Computed values

NOSb (space group Cc) by HSE -> bulk modulus B 20 GPa